Calculated properties

- Ag$_{7}$CuF$_{12}$ in R$\bar{3}$, #148: DFT-r2SCAN saturation magnetisation μ_0M_s 0.16 T, spin polarization at the Fermi level -100 %
- Ag$_{3}$RuO$_{3}$F$_{3}$ in R3, #146: DFT-r2SCAN magnetic moment per atom 0.20 μB per atom
- Ca$_{3}$Ir$_{2}$Zn$_{3}$ in Cmcm, #63: DFT-r2SCAN Bader partial charge averaged over Ca sites 1.36 e, Bader partial charge averaged over Ir sites -1.70 e, Bader partial charge averaged over Zn sites -0.23 e
- Sr$_{2}$CaNpO$_{6}$ in P2$_{1}$/c, #14: DFT-r2SCAN elastic stiffness C11 182 GPa, elastic stiffness C12 83.0 GPa, elastic stiffness C13 74.8 GPa, elastic stiffness C22 183 GPa, elastic stiffness C23 70.3 GPa, elastic stiffness C33 176 GPa
- Rb2Ca2UO6 in C2/m: DFT-r2SCAN Bader partial charge averaged over Rb sites 0.85 e, Bader partial charge averaged over Ca sites 1.57 e, Bader partial charge averaged over U sites 2.90 e, Bader partial charge averaged over O sites -1.29 e
- ScHfRu in Amm2, #38, 99Ru Mössbauer spectroscopy: DFT-r2SCAN mean IS (vs. metallic Ru) -0.04 mm/s
- NpPt$_{5}$Si in P4/mmm, #123: DFT-r2SCAN density of states at the Fermi energy 0.41 per eV per atom
- Sc$_{2}$Co$_{3}$Cu in R$\bar{3}$m, #166: DFT-r2SCAN product of resistivity and electron mean free path along the least favourable axis 14.3 ×10⁻¹⁶ Ω m², transport spin polarization 37 %
- YbGaAl in P63/mmc: DFT-r2SCAN color coordinate L* 78, CIE 1976 a* coordinate 2, yellowness (b*) 2, colour coordinate C* (CIELAB) 2
- stannite-type Cu2HgSnTe4: r2SCAN+rVV10 Cu-site V$_{zz}$ -0.57 ×10²¹ V/m², Cu quadrupolar asymmetry parameter η$_{Q}$ 0.00, magnitude of the Cu quadrupole coupling constant 3.05 MHz, highest pure quadrupole resonance frequency of copper 1.53 MHz, Sn-site V$_{zz}$ -1.69 ×10²¹ V/m², Sn quadrupolar asymmetry parameter η$_{Q}$ 0.00
- Cs$_{2}$UTeI$_{5}$ in I4mm, #107: r2SCAN+U shifted to the HSE06 gap refractive index extrapolated to infinite wavelength 2.25, high-frequency relative permittivity 5.05, 589 nm refractive index 2.21, long-wavelength Δn 0.306, birefringence at 589 nm 0.256, threshold energy for direct absorption of 1 per micrometer 1.28 eV
- GdPt$_{2}$InSi in P4/nmm, #129: DFT-r2SCAN density of states at the Fermi energy 0.56 per eV per atom